Calculated properties

HISS run on S vacancy near the interface between amorphous HfO₂ and monolayer MoS₂, HfO₂ on top, 1.5 Å inside the 1L-MoS₂ from interface 1, site with 3 bonds to Mo (remark: one site in one model; shallow levels aren't counted; a nearby site is lower; a lower state of another sort isn't counted; a broken-symmetry spin state) finished: most stable charge state for E_F at the valence band maximum of monolayer MoS₂ = 1 e, stable charge state with the Fermi level at the conduction band minimum of monolayer MoS₂ = -2 e